{"formula": "LaRhSi", "sg": "P213", "xc": "r2SCAN+rVV10", "volume [Å³/atom]": 21.6}
{"formula": "HfO2: monoclinic HfO2 with 1 Al and 1 N added, and 1 Hf and 2 O removed, in charge state −2, structure 8310ba", "xc": "PBEsol", "energy difference ΔE with respect to the starting configuration [eV]": -0.09}
{"formula": "TlBO3", "sg": "R-3c", "xc": "r2SCAN with spin-orbit coupling", "r2SCAN spin splitting at the valence band maximum [meV]": 0.000, "Rashba parameter at the VBM (r2SCAN) [eV Å]": 0.00, "spin splitting at the bottom of the conduction band with the r2SCAN meta-GGA [meV]": 0.000, "CBM Rashba splitting parameter calculated with r²SCAN [eV Å]": 0.00, "ΔE_valley (VBM, r2SCAN) [meV]": 0.000}
{"formula": "MgIrPtSi2", "sg": "P4/nmm", "xc": "GGA-PBEsol", "volume [Å³/atom]": 15.9}